r2SCAN predicts that CoFe₅Zr₂Hf [P3̄m1] has a B0 of 145 GPa.